Simulation summary

At the rVV10 level, SrCaAuAg (space group No. 216) shows a DOS near E_F (about ±0.2 eV) of 0.689 states/eV per atom and a mean magnitude of the group velocity on the Fermi surface of 6.222 10⁵ m/s.

At the r2SCAN+D3(BJ) level, a free-standing 2D crystal of ZrSn2Se6 (space group No. 162) (1 ML) shows an ionization energy of 6.43 eV.

At the optB86b-vdW level, Hf2TaS4Se2 (space group No. 164) shows a DOS near E_F (about ±0.4 eV) of 0.273 states/eV per atom.

According to MACE-MPA-0 (machine-learned potential), Ti3Pt2NiGe3 (space group No. 44) has a formation energy from the elements of -0.77 eV atom⁻¹.

At the r2SCAN+SOC level, TiNb2Mo3(1 1 0) surface (space group No. 38) (slab thickness = 7.8 Å) shows a WF of 3.78 eV.

According to BLYP, clinopyroxene CaFeGe2O6(0 0 1) surface (slab thickness = 10.4 Å) has a conduction band minimum below the vacuum level of 2.88 eV.

At the MACE-MPA-0 (machine-learned potential) level, the (100) surface of Cu2ZnO3 (space group Pmmn) (3.9 Å film) shows a surface energy σ of 0.78 J/m².

At the PET-OMAD-S+D3(BJ) (machine-learned potential) level, a neutral silicon-on-germanium antisite defect (site 1 of 2) in ZrGe2Si3N8 (space group No. 9) (28-atom supercell, elemental reference states) shows an E_form of -2.19 eV.